Calculated properties

formula & symmetry & system & functional & result & observed \\
\hline
IrS2 & P63/mmc & - & optB88-vdW & density of states within about 0.2 eV of the Fermi level 0.798 states/eV per atom & - \\
GeBi4Te7 & P-3m1 & - & rev-vdW-DF2 & volume 33.3 Å³ per atom & - \\
FeBiO$_{3}$ & R3m, no. 160 & - & PBEsol & density of states within about 0.2 eV of the Fermi level 0.564 states/eV per atom; spin polarisation near the Fermi level -58.54 %; largest spin moment on one atom 2.699 μB & FeBiO3 (R3c): ordered moment = 3.8 μB (for Fe, approximate) \\
MoW$_{2}$ & P$\bar{3}$m1, no. 164 & -1.5% isotropic strain within the (0001) plane & PBE & lowest optical phonon at the zone centre (negative if imaginary) 165.7 cm⁻¹ & - \\